* Ca₂Mg₃Rh [R-3m]: r²SCAN CIE L* 82, a* value -2, CIE 1976 b* coordinate -3, chroma (C*ab) 3
* Ca3Cu4Si4 [Immm]: r²SCAN CIE L* 75, a* value 2, CIE 1976 b* coordinate 5, chroma (C*ab) 6
* N₃Nb₂ [Pnma]: r²SCAN CIE L* 69, a* value 0.00, CIE 1976 b* coordinate -1, chroma (C*ab) 1
* AuIn₂Pd₂ [P4/mbm]: r²SCAN CIE L* 81, a* value 0.00, CIE 1976 b* coordinate 2, chroma (C*ab) 2